First-principles data

Task: estimate the PBE+D3(BJ) result for a 2D sheet of S₂V (space group P3̄m1) (2-layer-thick film).
Answer: workfunction 5.5 eV

Task: estimate the DFT (PBE) result for orthorhombic PdS₂(010) surface (8.4 Å thick).
Answer: EA 4.8 eV

Q: What does PBE0@PBE give for HfS₄Sn(010) surface (space group Pc) (12.6 Å thick)?
A: The calculated lowest direct band-gap energy E_dir is 2.229 eV.

Q: What does PBE0@PBE give for V_Cl (q = 0) in Cl₄Cs₂Pd (space group P4/mmm) (supercell of 28 atoms) (remark: doubtful)?
A: The calculated largest energy gap near the Fermi level is 2.749 eV.

Task: estimate the DFT (PBE) result for BPt₂(101̄0) surface (space group P6₃/mmc) (7.6 Å thick).
Answer: average nearest-neighbor distance 2.140 Å, film thickness measured between the outermost atomic centers 6.897 Å and minimum atomic pair distance r_min 2.090 Å

Task: estimate the DFT-LDA result for C₂TiV(110) surface (space group P4/mmm) (6.3 Å thick).
Answer: workfunction 4.1 eV

Task: estimate the DFT-LDA result for a sheet of InSbSeTe2 (space group R3m) (1 layer) (remark: doubtful).
Answer: EA 5.0 eV

Task: estimate the PW91 result for Pt2PdAu (space group Pmm2) (remark: doubtful: the average over energy may be far from the value at the Fermi level itself, and can even change the other way).
Answer: density of states within about 0.4 eV of the Fermi energy 1.201 states/eV per atom

Task: estimate the PET-MAD-S 1.6+D3(BJ) (machine-learned potential) result for a 2D sheet of rhombohedral S₂W (5-layer-thick film).
Answer: cleavage energy Ecl 0.5 J/m²

In experiments on undoped CSi (β (cubic, diamond-type), F-43m), the band gap is 2.2 eV.
Q: What does DFT (PBE) give for Sb_Si in 3C-CSi (space group F4̄3m) (1 out of 16)?
A: The calculated largest energy gap near the Fermi level is 1.337 eV and the calculated HOMO-LUMO gap is 0.000 eV.

Task: estimate the DFT (PBEsol) result for V_Ga (q = 0) in Ag₂GaInSe₄ (space group C2) (+2.4% biaxial strain in the (110) plane, 32-atom supercell).
Answer: average nearest-neighbor outward relaxation at the defect site -0.092 Å and maximum host-atom displacement 0.210 Å

Task: estimate the DFT-LDA result for Na₂O₄S-V(010) surface (9.5 Å thick).
Answer: EA 2.2 eV

Task: estimate the MS2 result for KLiS₂Zn(100) surface (space group I4̄m2) (7.8 Å thick).
Answer: ionisation energy 5.6 eV

Task: estimate the DFT (PBEsol) result for AlN₄ScY₂(112̄0) surface (space group R3m) (4.9 Å thick).
Answer: specific surface energy 2.5 J/m²

Q: What does DFT-LDA give for V_Cl (q = 0) (5-fold site) in Cl₉Cr₂Rb₃ (space group P6₃/mmc) (28-atom host supercell, chemical potentials taken from the elemental phases) (remark: doubtful: it includes the strain energy of another functional's geometry)?
A: The ΔEf is 2.7 eV.

Measurements on undoped F2Zn (P42/mnm) find a band gap of 7.0 eV.
Task: estimate the HSE06@PBE result for Au_Zn in rutile-type F₂Zn (1 out of 8).
Answer: calculated largest energy gap near the Fermi level 2.450 eV, calculated HOMO-LUMO gap 2.450 eV, total spin moment ms of the cell 1 μ_B and maximum local spin moment 0.635 μ_B

Q: What does r2SCAN meta-GGA give for Sb_As (site 2 of 2) in Al₄As₃P (space group Amm2) (1 out of 12) (remark: doubtful: it includes the strain energy of another functional's geometry)?
A: The ΔE_sub is 1.1 eV.

Task: estimate the r2SCAN meta-GGA result for Ti2NP (space group R-3m) (remark: doubtful: the average over energy may be far from the value at the Fermi level itself, and can even change the other way).
Answer: density of states within about 0.4 eV of the Fermi energy 0.420 states/eV per atom

Q: What does DFT (PBE) give for Al₂GaP₃(010) surface (space group Imm2) (11.6 Å thick)?
A: The ionisation energy is 5.5 eV.

Q: What does r2SCAN meta-GGA give for GeSi₃(112̄0) surface (space group R3m) (hydrogen-terminated film, 7.8 Å thick)?
A: The calculated electronic band gap is 1.4 eV.

Q: What does DFT (PBEsol) give for a (101̄0)-oriented slab of N₃Ta₂W (around 9 Å in thickness, indices relative to the ordered structure's axes, outermost N exchanged for P)?
A: The workfunction is 4.9 eV.

Experiment gives Fe2TeO6 (P42/mnm) an ordered moment of 4.2 μB (tetragonal, for Fe, neutron diffraction).
Task: estimate the DFT (PBE) result for Fe2TeO6 (space group P42/mnm) (remark: not the ground state).
Answer: density of states within about 0.4 eV of the Fermi energy 0.485 states/eV per atom, degree of spin polarisation around EF -41.50 % and maximum local spin moment 2.430 μ_B

Q: What does DFT (PBE) give for C substituting for N (site 1 of 2) in β-Ge3N4 (space group P63/m) (1 in 16)?
A: The total spin moment ms of the cell is 0.999 μ_B and the maximum local spin moment is 0.385 μ_B.

Q: What does PBE+D3(BJ) give for Bi₂Sb₂SeTe₅ (space group C2/m) (remark: without LO-TO splitting)?
A: The highest Γ-point phonon frequency is 161 cm⁻¹.